ZrCeO2S2 in R3m, no. 160, sheet, layer count 1 by PBE+D3(BJ) → cleaving energy 0.39 J/m^2
CdCaI4 in P2/m, no. 10, sheet, 3-layer by PBE+D3(BJ) → cleaving energy 0.22 J/m^2
1T-PtSSe, sheet, 4-layer by PBE+D3(BJ) → cleaving energy 0.75 J/m^2
InGaSSe in R3m, sheet, 2 layers by PBE+D3(BJ) → cleaving energy 0.32 J/m^2
graphite (C) in P63/mmc, no. 194, sheet, 3-layer by rVV10 → cleaving energy 0.48 J/m^2
WNbS4 in Cm, no. 8, sheet, 2-layer by PBE+D3(BJ) → cleaving energy 0.65 J/m^2
Al8Te2Se3S3 in Cm, no. 8, sheet, layer count 1 by PET-OMAD-S+D3(BJ) (machine-learned potential) → cleaving energy 0.43 J/m^2
HfSSe in P3m1, no. 156, sheet, 4-layer by PET-MAD-S 1.6+D3(BJ) (machine-learned potential) → cleaving energy 0.34 J/m^2
Bi2SSeTe in R3m, no. 160, sheet, 2-layer by RPBE+D3 → cleaving energy 0.31 J/m^2
SbGaSe2Te in R3m, sheet, 1 layer by LDA → cleaving energy 0.35 J/m^2
InGaSeTe in R3m, sheet, 2 layers by PBE+D3(BJ) → cleaving energy 0.33 J/m^2
Sc2Se2Te in R-3m, sheet, 2 layers by rVV10 → cleaving energy 0.34 J/m^2
1T-HfSe2, sheet, 4-layer by LDA → cleaving energy 0.25 J/m^2
In2SeS in P-3m1, sheet, 1 layer by PBE+D3(BJ) → cleaving energy 0.30 J/m^2
ZnMgI4 in P2/m, no. 10, sheet, layer count 1 by PET-OMAD-S+D3(BJ) (machine-learned potential) → cleaving energy 0.36 J/m^2
3R-MoSSe, sheet, layer count 1 by rev-vdW-DF2 → cleaving energy 0.48 J/m^2